First-principles data

Calculations on N substituting for As at the As-core Lomer edge dislocation in cubic gallium(III) arsenide (GaAs) [F-43m] (Burgers vector 1/2⟨110⟩, line along ⟨110⟩, glide plane (001), core structure: 5/7 ring, one defect per 16.0 Å of line) with r2SCAN meta-GGA (remark: this method missed its lab check in Si; the clean dislocation would itself be charged; the crystal between the cell's cores is strongly sheared) yield a binding energy to the dislocation in charge state 0 (positive = attractive) of 1.75 eV.
Calculations on a vacancy of O next to interstitial H in ZrSiO4 [I41/amd] (in its lowest form at each charge) with DD-r2SCAN (remark: the supercell may bias an open shell's anisotropy; not checked against measurements) yield a lowest principal value of the defect elastic dipole, q = -2, Fermi energy at the valence-band maximum (expansion positive) of -2.4 eV, an intermediate principal value of the elastic dipole tensor (positive = expansive) for charge state -2, Fermi level at the VBM of 5.1 eV and a P_max(q = -2, EF = E_VBM), largest eigenvalue of the elastic dipole tensor (positive = expansion) of 11.9 eV.
With HSE06 on r2SCAN geometries, we obtain for a Ga atom (bonded to 4 O; 2.92 Å from the defect) at interstitial H (charge -1; as a hydroxyl; nearest metals Zn at 2.5 Å, In at 2.7 Å, In at 2.7 Å, Ga at 2.9 Å and Ga at 3.6 Å) in low-density amorphous InGaZnO4 (4.75 g/cm³) (remark: such values missed their lab check; a learned potential made the glass; it may ionize in a larger cell; metals trap two of the electrons, and in HSE06 such forms are almost never as stable as charge +1) a C_Q(⁷¹Ga) of 24.2 MHz.
Calculations on one Cl2 molecule in Si4O5N2 in non-crystalline form (at one cell's lowest site, centred 2.89 Å from the nearest atom of the undisturbed glass, closest contact Cl to O 3.02 Å, at rest) with r2SCAN+rVV10 (remark: a learned potential made the glass; for the intact gas, which may also react with the glass) yield a net AIM charge on the molecule of 0.01 e, a bond length r of the molecule of 1.981 Å, a max. glass-atom displacement of 0.09 Å and a strain energy stored in the glass of 0.03 eV.
With r2SCAN-D4//ωB97X-D3(BJ), we obtain for the gas-phase ion-pair formation e⁻ + Hf(vinyl)Cl3 → HfCl3⁺ + C2H3⁻ + e⁻ (remark: not checked against measurements) a thermochemical threshold at 0 K of 10.85 eV.
With r2SCAN meta-GGA, we obtain for a calcium–hydrogen defect pair (Ca_Zr–H_i) in monoclinic zirconium oxide [P2_1/c] (charge -1, C1 symmetry, atom: the defect's H, with 1 O, 1 Ca and 1 Zr as neighbours) a largest principal self-force constant with all other atoms frozen of 36.0 eV/Å², an on-site IFC (intermediate axis, other atoms fixed) of 5.29 eV/Å², an on-site IFC (softest axis, other atoms fixed) of 2.02 eV/Å² and a harmonic zero-point energy difference (H minus D) of 89 meV.
Calculations on hafnium substituting for calcium (HfCa) in fluorite calcium fluoride with r2SCAN meta-GGA yield a distance between Hf and its nearest neighbor F in the +2 charge state of 2.12 Å, an off-center displacement of Hf (charge state +2) of 0.00 Å, a distance between Hf and its nearest neighbor F in the +1 charge state of 2.22 Å, an off-center displacement of Hf (charge state +1) of 0.00 Å, a distance between Hf and its nearest neighbor F in the 0 charge state of 2.33 Å and an off-center displacement of Hf (charge state 0) of 0.00 Å.
With B3LYP-D4/C-PCM with no outer waters, we obtain for aqueous [Sn(C2H4O7P2)(H2O)2]²⁻ (distorted seesaw, singlet, ligand bound by 2 phosphoryl O, protonated at alcohol O; ligand, in any protonation state: 1-hydroxyethane-1,1-diphosphonate) a largest harmonic wavenumber of 3798 1/cm.